First-principles data

| formula | case | method | remark | surface energy per unit area [J/m²] | experimental value |
|---|---|---|---|---|---|
| wurtzite gallium(III) phosphide | (11-20) slab, 5.8 Å film | PBE+D3 | doubtful: it includes the strain energy of another functional's geometry | 0.9 | GaP (F-43m): surface energy 2 J/m² (single crystal, (111) face, indentation bend fracture) |